{"formula": "monoclinic Ag1 La1 Zn1", "sg": "C2/m", "xc": "r2SCAN meta-GGA", "compression modulus [GPa]": 58}
{"formula": "monoclinic C6H2Cl3I", "sg": "P21/c", "xc": "r²SCAN+rVV10", "energy above the convex hull [meV/atom]": 237, "cohesive energy E_c [eV/atom]": 4.71, "calculated density [g/cm^3]": 2.53, "E_form (SOC) [eV/atom]": -0.014}
{"formula": "C9H12O5", "sg": "P-1", "xc": "r²SCAN+rVV10", "m_e* at 2° from [011] [mₑ]": 1.8, "m_e* at 21° from [110] [mₑ]": 25}
{"formula": "tetragonal Al2 Au1 Cr1 Ir2 Ti2", "sg": "P-4m2", "xc": "r2SCAN meta-GGA", "L* (CIELAB colour)": 76, "a* coordinate in CIELAB color space": -1, "b* coordinate in CIELAB colour space": 2, "CIELAB chroma C*": 3}
{"formula": "monoclinic Ac2 Br1 N1 S1", "sg": "C2/m", "xc": "r²SCAN+rVV10", "electron mass parallel to the b-axis [mₑ]": 0.32, "m_e* at 6° from [10−1] [mₑ]": 0.53, "m_e* at 27° from [101] [mₑ]": 1.1}
{"formula": "rhombohedral Au4 Ca2 Mg1 Sr1", "sg": "R-3m", "xc": "r2SCAN meta-GGA", "NN Mg–Au separation [Å]": 2.76, "NN Ca–Au separation [Å]": 2.95, "NN Sr–Au separation [Å]": 3.25}
{"formula": "Ni12AgSb3", "sg": "P4/mmm", "xc": "r2SCAN meta-GGA", "nearest-neighbour Ni–Ni distance [Å]": 2.56, "NN Ni–Sb separation [Å]": 2.56, "NN Ni–Ag separation [Å]": 2.59}
{"formula": "triclinic At3 H2 K3", "sg": "P-1", "xc": "r²SCAN+rVV10", "energy above the convex hull [meV/atom]": 36, "calculated density [g/cm^3]": 4.00, "E_form (SOC) [eV/atom]": -0.996}